Within HSE06, orthorhombic GeBi2S2Te2 (Pmm2) is found to have a theoretical band gap of 0.00 eV.
Within HSE06+D3, Zr2Sn2S5Se3 (P3m1) (at 4 GPa) is found to have a theoretical band gap of 1.08 eV.
monoclinic C6H5N3OSe (P21) (pressurized to 6 GPa) was studied in HSE06+D3(BJ), where its theoretical band gap equals 2.86 eV.
Within HSE06+D3, HP1-SiS2 (P21/c) (-2.4% uniaxial strain along [001]) is found to have a theoretical band gap of 4.32 eV.